Crystal, Space group, Method, Result
SrAu₄In₅, "C2/m, no. 12", r2SCAN, interband ε2 (3 eV) 8.8; interband ε2 (5 eV) 3.8
klockmannite CuSe, "P6₃/mmc, no. 194", r2SCAN, interband ε2 (3 eV) 2.5; interband ε2 (5 eV) 8.1
SmNiGa, "Pnma, no. 62", r2SCAN, interband ε2 (0.5 eV) 88; interband ε2 (0.75 eV) 62; interband ε2 (1 eV) 42; interband ε2 (1.25 eV) 22; interband ε2 (1.5 eV) 18; interband ε2 (2 eV) 21
Sr₂Ag₂Ga, "C2/m, no. 12", r2SCAN, interband ε2 (0.5 eV) 76; interband ε2 (0.75 eV) 39; interband ε2 (1 eV) 30; interband ε2 (1.25 eV) 19; interband ε2 (1.5 eV) 17; interband ε2 (2 eV) 13
Sc₂CrInC, "P4/mmm, no. 123", r2SCAN, interband ε2 (3 eV) 15; interband ε2 (5 eV) 7.4
Zr₃TiRu₄, "Pmmm, no. 47", r2SCAN, interband ε2 (0.5 eV) 25; interband ε2 (0.75 eV) 35; interband ε2 (1 eV) 27; interband ε2 (1.25 eV) 24; interband ε2 (1.5 eV) 24; interband ε2 (2 eV) 26
Sc₂PtSn, "P2₁/m, no. 11", r2SCAN, interband ε2 (0.5 eV) 28; interband ε2 (0.75 eV) 42; interband ε2 (1 eV) 45; interband ε2 (1.25 eV) 35; interband ε2 (1.5 eV) 25; interband ε2 (2 eV) 20
Ca₂RhAg, "P4/mmm, no. 123", r2SCAN, interband ε2 (3 eV) 5.2; interband ε2 (5 eV) 4.6
Ca2ZnIn, P4/mmm, r2SCAN, interband ε2 (0.5 eV) 56; interband ε2 (0.75 eV) 31; interband ε2 (1 eV) 15; interband ε2 (1.25 eV) 10; interband ε2 (1.5 eV) 10; interband ε2 (2 eV) 11
Ag₅S, "Cmmm, no. 65", r2SCAN, interband ε2 (0.5 eV) 8.3; interband ε2 (0.75 eV) 9.1; interband ε2 (1 eV) 12; interband ε2 (1.25 eV) 14; interband ε2 (1.5 eV) 16; interband ε2 (2 eV) 18
La₂Ni₅Ga₃, "Ibam, no. 72", r2SCAN, interband ε2 (0.5 eV) 85; interband ε2 (0.75 eV) 56; interband ε2 (1 eV) 45; interband ε2 (1.25 eV) 33; interband ε2 (1.5 eV) 28; interband ε2 (2 eV) 18
PtTi₆N₄, "Cmcm, no. 63", r2SCAN, interband ε2 (0.5 eV) 96; interband ε2 (0.75 eV) 54; interband ε2 (1 eV) 36; interband ε2 (1.25 eV) 28; interband ε2 (1.5 eV) 25; interband ε2 (2 eV) 16
Pd2CuGa, P4/mmm, r2SCAN, interband ε2 (3 eV) 12; interband ε2 (5 eV) 6.3
MgAg₄Ga₂, "I4/mmm, no. 139", r2SCAN, interband ε2 (3 eV) 4.8; interband ε2 (5 eV) 3.1
NiAu₅In₄, "C2/m, no. 12", r2SCAN, interband ε2 (3 eV) 11; interband ε2 (5 eV) 4.3
Nb₃W, "Fm-3m, no. 225", r2SCAN, interband ε2 (3 eV) 21; interband ε2 (5 eV) 24
CaAg3Al2, P6/mmm, r2SCAN, interband ε2 (3 eV) 7.3; interband ε2 (5 eV) 5.5
LaMgAu₂Zn, "I-4m2, no. 119", r2SCAN, interband ε2 (3 eV) 8.4; interband ε2 (5 eV) 5.7
Nb₁₂CuAl₃, "Pmmm, no. 47", r2SCAN, interband ε2 (0.5 eV) 154; interband ε2 (0.75 eV) 71; interband ε2 (1 eV) 39; interband ε2 (1.25 eV) 33; interband ε2 (1.5 eV) 35; interband ε2 (2 eV) 27
Y4C2SbS, P-6m2, r2SCAN, interband ε2 (3 eV) 6.0; interband ε2 (5 eV) 8.1
MgVRh, I4/mmm, r2SCAN, interband ε2 (3 eV) 20; interband ε2 (5 eV) 7.6
LaMg₁₀Zn₂, "Fmmm, no. 69", r2SCAN, interband ε2 (0.5 eV) 93; interband ε2 (0.75 eV) 73; interband ε2 (1 eV) 58; interband ε2 (1.25 eV) 55; interband ε2 (1.5 eV) 45; interband ε2 (2 eV) 20
Mg₃NbRh₄, "I4/mmm, no. 139", r2SCAN, interband ε2 (0.5 eV) 64; interband ε2 (0.75 eV) 44; interband ε2 (1 eV) 41; interband ε2 (1.25 eV) 30; interband ε2 (1.5 eV) 29; interband ε2 (2 eV) 21
LaRh₆SiAs₃, "P-6m2, no. 187", r2SCAN, interband ε2 (3 eV) 15; interband ε2 (5 eV) 8.8